Calculated properties

| compound | space group | system | method | remark | lowest zone-center optical phonon frequency (negative if imaginary) [cm^-1] |
|---|---|---|---|---|---|
| ScTaMn4 | P4/mmm | - | PET-OMat-S (machine-learned potential) | - | 108.0 |
| tetragonal Fe5Pt4Ni4 | #87 | - | MACE-MPA-0 (machine-learned potential) | - | 77.52 |
| orthorhombic TaPt2 | #71 | - | PET-OMat-S (machine-learned potential) | - | 99.58 |
| NiCoSn8 | C222 | - | PET-OMat-S (machine-learned potential) | - | 41.84 |
| hcp Ni | P63/mmc | -3% biaxial strain in the (10-10) plane | MACE-MPA-0 (machine-learned potential) | - | 145.1 |
| cubic SrCrF6 | #225 | - | r2SCAN | doubtful: the run may have ended in a false, metastable or unconverged electronic or spin state | -844.0 |
| hexagonal Y3AuZn2Al3 | #189 | - | SevenNet-l3i5 (machine-learned potential) | - | 70.86 |
| monoclinic CuZnS2O8 | #12 | - | SevenNet-l3i5 (machine-learned potential) | - | 62.56 |
| orthorhombic Zn4SSe2Te | #25 | - | PET-MAD-S 1.6 (machine-learned potential) | - | 60.37 |
| tetragonal Ca2Mo2NO5 | #123 | - | MACE-MPA-0 (machine-learned potential) | - | -111.1 |
| C22H4F8O2 | P-1 | at 4 GPa | r2SCAN+D3(BJ) | - | 54.32 |
| trigonal Mg2TaSe3 | #164 | - | LDA | - | 81.41 |
| orthorhombic AlB4P5 | #44 | - | MACE-MPA-0 (machine-learned potential) | - | 104.9 |
| C5H4N2O2 | P21/m | at 4 GPa | PET-OMAD-S+D3(BJ) (machine-learned potential) | - | 57.84 |
| berndtite (SnS2) | #164 | - | LDA | - | 202.7 |
| tetragonal La2Pt2Pd2P3 | #119 | - | PET-MAD-S 1.6 (machine-learned potential) | - | 58.75 |
| trigonal Ti3ZrIn2C2 | #164 | - | PET-OMAD-S (machine-learned potential) | - | 36.74 |
| TiMoPbC | P63mc | - | HSE06 | - | 50.13 |
| Pu4YCo3 | I4/mcm | - | SevenNet-0 (machine-learned potential) | doubtful: it relaxed to a cell whose proportions differ from the given one's by over 8% | -115.2 |
| C8Br8O2Te2 | P-1 | - | rVV10 | - | 18.58 |
| CS14 | R-3m | - | PET-OMat-S+D3(BJ) (machine-learned potential) | - | -45.46 |
| trigonal MgCd2F6 | #162 | - | CHGNet 0.3.0 (machine-learned potential) | - | 22.69 |
| trigonal AgAuNiSb | #156 | - | r2SCAN | - | 22.16 |
| Mg2Pd2TeSeO12 | C2 | - | MACE-MPA-0 (machine-learned potential) | - | 104.1 |